[r2SCAN with half a core hole] amorphous In-Ga-Zn oxide (In:Ga:Zn = 1:3:2), O atom (neighbours Ga at 1.82 Å (which has 4 O), Ga at 1.88 Å (4 O), In at 2.11 Å (5 O)), defect-free, quenched sample 6, 1 eV broadening, energy scale calibrated to ZnO's measured peak (remark: such values missed their lab check; a learned potential made the glass): leading-edge position of the O K-edge XAS at σ_abs = 0.25 Mb = 532.33 eV, E_centroid (O K-edge XAS, 528–548 eV) = 539.26 eV, energy position of peak 1 of 3 in the O K-edge X-ray absorption near-edge structure = 535.1 eV, O K-edge absorption peak energy (2nd of 3 peaks) = 537.6 eV, photon energy at the 3rd of 3 O K-edge absorption maxima = 546.0 eV
[RPBE//r2SCAN+rVV10] initially bare 4H-SiC(11-20), after adsorbing 18.6 Cl per nm², 1.07 nm² cell (remark: a rebuilt layer, which a real surface needn't reach; r2SCAN+rVV10 missed its lab check on level shifts): vacuum level offset between the modified and unmodified surfaces (modified minus unmodified), referenced to the bulk-like region of the slab = -0.05 eV